Calculated properties

| Crystal | Functional | Remark | ΔEr (each adsorbed species calculated separately) [eV] |
|---|---|---|---|
| formation of CH3* and CH2* from C2H5* on the Mo/N-terminated (001) facet of β-phase Mo2N | r²SCAN+rVV10//rev-vdW-DF2 | not checked against measurements | -0.10 |
| carbon-depositing step CH3C(CH2)NC* → CH3C(CH2)N* + C* on mixed nickel/silicon-terminated NiSi(111) | optB88-vdW//rev-vdW-DF2 | not checked against measurements; the surface itself rearranges | -0.37 |